ErZnAl (P63/mmc), (10-10) facet, top layer half a plane of Er, then ZnAl by r²SCAN → outer atoms move out from slab middle (Er) -0.17 Å
σ-Nb2Al, (100) facet, top layer Al, then 2 Nb by r²SCAN → outer atoms move out from slab middle (Al) 0.02 Å
Ba2LaGeSe5 (Cmc21), (010) surface, ending in Se over Se by r2SCAN+rVV10 → outer atoms move out from slab middle (Se) -0.05 Å
LuTaO4 (I41/a), (001) facet, top layer 2 O, then LuTa by r²SCAN → outer atoms move out from slab middle (O) -0.06 Å